DFT results

When the reaction Co(tmeda)Cl2* → Co(tmeda)Cl* + Cl* on Co/Si-terminated CoSi(100) precovered with 2.6 N(CH3)2 per nm² (1.56 nm² cell, tmeda: tetramethylethylenediamine) is calculated with r²SCAN+rVV10//rev-vdW-DF2 (remark: the same calculation in rev-vdW-DF2 missed its lab check on clean surfaces' barriers; the energy of spin polarization is rev-vdW-DF2's; any barrier to entering the layer is left out; no saddle was found on the path; the slab's lower magnetic state isn't used), the apparent barrier along the proposed path, referenced to the gas-phase reactant is -1.34 eV. We ran RPBE//rev-vdW-DF2 on the dissociation of adsorbed SiH₃CH₃ into adsorbed SiH₂CH₃ and H on the Mo-covered, Si-terminated Mo₃Si(110) surface (17.7 Mo nm⁻²) (A = 1.35 nm²) (remark: no saddle, as the path falls straight to the products; a reactant or product has no intact minimum; further bonds break past the saddle) and found that its apparent barrier along the proposed path, referenced to the gas-phase reactant is -0.49 eV. We ran r²SCAN+rVV10//rev-vdW-DF2 on the reaction AlCl3* → AlCl2* + Cl* on Al-terminated γ-TiAl(110) precovered with 8.8 CH3 per nm² (A = 1.37 nm²) (remark: the same calculation in rev-vdW-DF2 missed its lab check on clean surfaces' barriers; the layer has a lower arrangement that the search missed; the surface itself rearranges; counts from the reactant's rearranged layer; the search may have missed a lower arrangement of the layer; may include a further rebuilding of the surface; the layer is metastable; any barrier to entering the layer is left out; no saddle, and the path may rise further; the slab's lower magnetic state isn't used) and found that its apparent barrier along the proposed path, referenced to the gas-phase reactant is -1.12 eV. We ran RPBE//rev-vdW-DF2 on the decomposition of surface-bound MoCl₅ to surface-bound MoCl₄ and Cl on Mo(110) with 10.7 coadsorbed Si atoms per nm² (A = 1.12 nm²) (remark: no saddle, as the path falls straight to the products) and found that its apparent barrier along the proposed path, referenced to the gas-phase reactant is -0.91 eV. We ran rev-vdW-DF2 on the NiSi(010) surface step SiHI₃(ad) → SiI₃(ad) + H(ad) (Ni/Si-terminated, cell edges b < a < c) (remark: this method missed its lab check; no saddle was found on the path; a reactant or product has no intact minimum) and found that its apparent barrier along the proposed path, referenced to the gas-phase reactant is -2.16 eV. We ran optB88-vdW//rev-vdW-DF2 on the reaction SiH4* → SiH3* + H* on Si-terminated NbSi2(10-12) precovered with 9.1 Cl per nm² (1.53 nm² cell) (remark: the same calculation in rev-vdW-DF2 missed its lab check on clean surfaces' barriers; the layer has a lower arrangement that the search missed; the surface itself rearranges; the layer rearranges into a higher form than its reference, and a lower one may exist; the search may have missed a lower arrangement of the layer; may include a further rebuilding of the surface; the barrier may be far too high, as the top wasn't joined to the reactant; any barrier to entering the layer is left out; no saddle, as the path falls straight to the products) and found that its apparent barrier along the proposed path, referenced to the gas-phase reactant is 0.40 eV. We ran RPBE//rev-vdW-DF2 on the reaction O3* → O2* + O* on Ru(10-15) precovered with 2.2 tmm per nm² (1.35 nm² cell, tmm: trimethylenemethane) (remark: the layer has a lower arrangement that the search missed; the layer rearranges into a higher form than its reference, and a lower one may exist; the search may have missed a lower arrangement of the layer; the barrier may be far too high, as the top wasn't joined to the reactant; any barrier to entering the layer is left out; no saddle, as the path falls straight to the products; further bonds break past the saddle) and found that its apparent barrier along the proposed path, referenced to the gas-phase reactant is -2.58 eV. We ran r²SCAN+rVV10//rev-vdW-DF2 on the reaction Rh(C2H4)2(acac)* → Rh(C2H4)(acac)* + C2H4* on Rh(111) precovered with 10.2 Si per nm² (1.57 nm² cell, acac: acetylacetonate) (remark: the same calculation in rev-vdW-DF2 missed its lab check on clean surfaces' barriers; no saddle was found on the path; the slab's lower magnetic state isn't used; further bonds break past the saddle) and found that its apparent barrier along the proposed path, referenced to the gas-phase reactant is -3.55 eV. We ran optB88-vdW//rev-vdW-DF2 on the reaction Mo((CH3)3CN)2(N(CH3)2)2* → Mo((CH3)3CN)2(N(CH3)2)* + N(CH3)2* on Si-terminated tetragonal MoSi2(112) precovered with 19.4 Mo per nm² (A = 1.65 nm²) (remark: the same calculation in rev-vdW-DF2 missed its lab check on clean surfaces' barriers; no saddle, as the path falls straight to the products; the top lies below the separated reactants or products) and found that its apparent barrier along the proposed path, referenced to the gas-phase reactant is -6.08 eV. We ran optB88-vdW//rev-vdW-DF2 on the reaction AlH3(N(CH3)3)* → AlH3* + N(CH3)3* on Al/Ir-terminated IrAl(110) precovered with 9.8 F per nm² (A = 1.02 nm²) (remark: the same calculation in rev-vdW-DF2 missed its lab check on clean surfaces' barriers; the layer has a lower arrangement that the search missed; the surface itself rearranges; counts from the reactant's rearranged layer; the search may have missed a lower arrangement of the layer; may include a further rebuilding of the surface; no saddle was found on the path) and found that its apparent barrier along the proposed path, referenced to the gas-phase reactant is -3.93 eV. We ran optB88-vdW//rev-vdW-DF2 on the reaction Al(CH3CH(CH2)CH3)3* → Al(CH3CH(CH2)CH3)2* + CH3CH(CH2)CH3* on Al/Sc-terminated Al3Sc(111) precovered with 15.3 Al per nm² (A = 2.03 nm²) (remark: the same calculation in rev-vdW-DF2 missed its lab check on clean surfaces' barriers; the surface itself rearranges; the layer rearranges into a higher form than its reference, and a lower one may exist; no saddle, as the path falls straight to the products; the top lies below the separated reactants or products) and found that its apparent barrier along the proposed path, referenced to the gas-phase reactant is -1.59 eV. When the reaction Al(CH3CH(CH2)CH3)3* → Al(CH3CH(CH2)CH3)2* + CH3CH(CH2)CH3* on Al-terminated D023-ZrAl3(110) is calculated with RPBE//rev-vdW-DF2 (remark: no saddle, as the path falls straight to the products; a reactant or product has no intact minimum), the apparent barrier along the proposed path, referenced to the gas-phase reactant is 0.27 eV. We ran optB88-vdW//rev-vdW-DF2 on O₃* → O₂* + O* on Ir(211) precovered with 9.1 O/nm² (A = 1.09 nm²) (remark: the same calculation in rev-vdW-DF2 missed its lab check on clean surfaces' barriers; the layer has a lower arrangement that the search missed; the layer rearranges into a higher form than its reference, and a lower one may exist; the search may have missed a lower arrangement of the layer; any barrier to entering the layer is left out; no saddle, as the path falls straight to the products) and found that its apparent barrier along the proposed path, referenced to the gas-phase reactant is -1.03 eV. When the dissociation of adsorbed SiH₃CH₃ into adsorbed SiH₂CH₃ and H on the I-covered, Si-terminated TaSi₂(101̄2) surface (6.5 I nm⁻²) (A = 1.53 nm²) is calculated with RPBE//rev-vdW-DF2 (remark: the barrier may be far too high, as the path may not begin at the reactant's lowest pose; the surface itself rearranges; the layer rearranges into a higher form than its reference, and a lower one may exist; the search may have missed a lower arrangement of the layer; the barrier may be far too high, as the top wasn't joined to the reactant; getting through the layer probably has a higher barrier; no saddle, as the path falls straight to the products), the apparent barrier along the proposed path, referenced to the gas-phase reactant is 2.19 eV. When the reaction Ru(C6H6)(chd)* → Ru(C6H6)* + chd* on Al-terminated RuAl(100) precovered with 1.9 CH3CH(CH2)CH3 per nm² (1.61 nm² cell, chd: 1,3-cyclohexadiene) is calculated with RPBE//rev-vdW-DF2 (remark: no saddle, and the path may rise further), the apparent barrier along the proposed path, referenced to the gas-phase reactant is 4.27 eV. When the reaction Al(C2H5)2(Cp)* → Al(C2H5)(Cp)* + C2H5* on Al-terminated Ni2Al3(10-11) is calculated with r²SCAN+rVV10//rev-vdW-DF2 (remark: the same calculation in rev-vdW-DF2 missed its lab check; no saddle was found on the path), the apparent barrier along the proposed path, referenced to the gas-phase reactant is -1.93 eV.